Calculated properties

## K4ICl3 (Pm-3m)
r2SCAN+D4 results
energy of formation: -2.11 eV per atom

## zinc-blende CdSe (F-43m)
r2SCAN results
energy of formation: -0.75 eV per atom
experiment: CdSe (P63mc): formation enthalpy -144.8 kJ/mol

## CoAgAl3 (P3m1)
revPBE results
remark: doubtful: it includes the strain energy of another functional's geometry
energy of formation: -0.23 eV per atom

## B2AlP2Sb (P3m1)
PBEsol results
energy of formation: 0.02 eV per atom

## KLaS2 (R-3m)
PBEsol results
energy of formation: -1.92 eV per atom

## CaAuBi (F-43m)
PET-OMAD-S (machine-learned potential) results
energy of formation: -0.74 eV per atom

## A-type Sc2O3
PBEsol results
energy of formation: -3.55 eV per atom
experiment: Sc2O3 (cubic, Ia-3): formation enthalpy -1909 kJ/mol

## TiWIrAl (F-43m)
optB88-vdW results
energy of formation: -0.35 eV per atom

## IrCuIn2 (P4/mmm)
r2SCAN results
energy of formation: -0.01 eV per atom

## TiNb3C4 (Pm-3m)
r2SCAN results
remark: doubtful: it includes the strain energy of another functional's geometry
energy of formation: -0.81 eV per atom

## ordered Li2Se0.75S0.25 (Pm-3m)
PET-OMAD-S (machine-learned potential) results
energy of formation: -1.28 eV per atom

## ZrTi2B6 (R-3m)
PBE results
energy of formation: -1.01 eV per atom

## ordered Al0.75In0.25 (Pm-3m)
PBEsol results
energy of formation: 0.13 eV per atom

## RuIrGeV (P4mm)
AM05 results
energy of formation: -0.27 eV per atom

## TiMoN2 (P-6m2)
r2SCAN results
energy of formation: -1.17 eV per atom

## RuMo3N4 (P-6m2)
r2SCAN results
energy of formation: -0.14 eV per atom